r2SCAN run on strontium magnesium iridium silicide SrMgIr2Si (No. 129) finished: highest phonon energy = 55 meV
r2SCAN run on barium zirconium niobium oxide Ba2ZrNbO6 (No. 225) finished: highest phonon energy = 93 meV
r2SCAN run on LaGa2Al2 (I4/mmm) finished: highest phonon energy = 35 meV
r2SCAN run on zirconium tantalum carbide ZrTaC2 (No. 166) finished: highest phonon energy = 86 meV
r2SCAN run on VNi2Zn intermetallic (No. 123) finished: highest phonon energy = 39 meV
PBEsol + SOC run on MgPdAu2 intermetallic (No. 123) finished: highest phonon energy = 34 meV
r2SCAN run on Sc5AsS5 (No. 12) finished: highest phonon energy = 41 meV
r2SCAN run on Pd2PtAg intermetallic (No. 65) finished: highest phonon energy = 28 meV